DFT results

Within r2SCAN+rVV10//rev-vdW-DF2, the elementary step *RuH → *Ru + *H on Ru(0001) (remark: this method puts whole depositions too far uphill) is found to have a reaction energy for separately adsorbed reactants and products of -0.24 eV.
CH<sub>2</sub>CH* + O* → CH<sub>2</sub>C* + OH* on Rh(111) was studied in optB88-vdW//rev-vdW-DF2 (remark: not checked against measurements), where its reaction energy for separately adsorbed reactants and products equals -0.18 eV.
the reaction Ir(hfac)* + O* → Ir* + CF3C(O)2CHC(CF3)O* on Ir(211) (hfac: hexafluoroacetylacetonate) was studied in RPBE//rev-vdW-DF2 (remark: this method puts whole depositions too far uphill), where its reaction energy for separately adsorbed reactants and products equals 1.15 eV.
*CHC(O)CH<sub>2</sub>O → *CH<sub>2</sub>C(CH)O + *O over Cu(111) was studied in optB88-vdW//rev-vdW-DF2 (remark: not checked against measurements), where its reaction energy for separately adsorbed reactants and products equals 0.54 eV.